the reaction HCN* → CH* + N* on Ru(0001) precovered with 5.9 N per nm², 1.02 nm² cell by RPBE//rev-vdW-DF2 (remark: the barrier may be too high, as the path starts above the reactants' lowest state; any barrier to entering the layer is left out) => apparent activation barrier, referenced to the gas-phase reactant 0.81 eV
reaction Ir(EtCp)(cod)* → Ir(cyclo[C(CHCH3)CHCHCHCH])(cod)* + H* on Ir(111) precovered with 7.4 O per nm², 1.61 nm² cell, cod: 1,5-cyclooctadiene by rev-vdW-DF2 (remark: this method missed its lab check on clean surfaces' barriers) => apparent activation barrier, referenced to the gas-phase reactant -0.06 eV
reaction MoH2Cp2* → MoHCp2* + H* on Mo(110) precovered with 6.8 O per nm², 1.75 nm² cell by optB88-vdW//rev-vdW-DF2 (remark: the same calculation in rev-vdW-DF2 missed its lab check on clean surfaces' barriers) => apparent activation barrier, referenced to the gas-phase reactant -3.41 eV, coverage-induced shift of the transition-state energy from its clean-surface value, both relative to the gas phase 0.59 eV
the reaction Zn(C2H5)Cl* → ZnCl* + C2H5* on Rh(111) by RPBE//rev-vdW-DF2 (remark: only an estimate, as no saddle converged; a reactant or product has no intact minimum) => apparent activation barrier, referenced to the gas-phase reactant -0.09 eV
the reaction cyclo[CH2CH2CH2CH2CH2CH2]* → cyclo[CH2CH2CH2CH2CH2CH]* + H* on Si-terminated hexagonal MoSi2(10-11) by RPBE//rev-vdW-DF2 => apparent activation barrier, referenced to the gas-phase reactant 2.08 eV